DFT results

Within EAM (force field), PtNi2Co3 (space group No. 123) is found to have a lowest optical-branch frequency at the BZ center (negative for an imaginary mode) of 79.33 cm⁻¹.

Within rVV10, HfZrPtSe6 (space group No. 156) (under biaxial strain of +0.5% in the (0001) plane) is found to have a lowest optical-branch frequency at the BZ center (negative for an imaginary mode) of 20.49 cm⁻¹.

Within SCAN, Cu2GaBTe3Se (space group No. 1) (remark: doubtful: it includes the strain energy of another functional's geometry) is found to have a mixing enthalpy with respect to I-4 Cu2GaBSe4 and I-4 Cu2GaBTe4 of 13.86 meV/atom.

Within PET-MAD-S 1.6 (machine-learned potential), MgTiF6 (space group No. 225) is found to have a volume of 14.2 Å³ per atom.

NbPd2 (space group No. 139) was studied in r2SCAN, where its D_calc equals 10.64 g/cc, its ⟨dNN⟩ equals 2.749 angstrom, its unit-cell edge length a equals 3.365 angstrom, its lattice parameter c equals 8.425 angstrom and its average Pd-site bond length (10 nearest neighbors) equals 2.775 angstrom.

In3Ga2Al2As7 (space group R3m) (on the lattice of In3Ga2Al2P7) was studied in HSE06, where its calculated band gap equals 1.33 eV.

Cs2PbGeBr6 (space group No. 148) (pressurized to 3 GPa) was studied in HSE06, where its calculated band gap equals 1.37 eV.

Within PET-OMat-S (machine-learned potential), InGa3N3As (space group Cm) (+3% biaxial strain in the (010) plane) is found to have a lowest optical-branch frequency at the BZ center (negative for an imaginary mode) of 77.10 cm⁻¹.